Computed values

According to TASK on r2SCAN geometries, P-4m2 InAlP2 doped with 1.4×10²¹ cm⁻³ C (12.5% of the In sites) (ordered alloy, periodic neutral dopants, undoped r2SCAN lattice, site symmetry m, no SOC) (remark: not checked against measurements; another form is close in energy, and other methods may prefer it; the valence band edge is ill-defined) has a calculated mean energy of the minority-spin C p level in the gap above the valence band edge of 1.76 eV, a calculated E_min − E_VBM of the minority-spin C p in-gap band of 1.56 eV, a calculated top of the minority-spin C p level in the gap above the valence band edge of 1.87 eV, an occupancy of the minority-spin C p-like gap state of 0.0 % and a C projection of the minority-spin C p-like in-gap band of 37 %.